DFT results

Formula & Space group & Functional & Result \\
\hline
monoclinic FrV5Te8 & C2/m & r²SCAN+rVV10 & occupation n_3d per V atom 3.8; occupied V 3d band centre relative to EF -1.66 eV; occupation n_5s per Te atom 1.8; occupied Te 5s band centre relative to EF -11.28 eV; occupation n_5p per Te atom 4.5; occupied Te 5p band centre relative to EF -2.89 eV \\
MnF3 & P21/c & r²SCAN+U shifted to the HSE06 gap & long-wavelength refractive index 1.69; ε∞ 2.84; refractive index at a wavelength of 589 nm 1.77; double refraction at long wavelengths 0.090; optical anisotropy Δn (589 nm) 0.116; Abbe number Vd 6.8 \\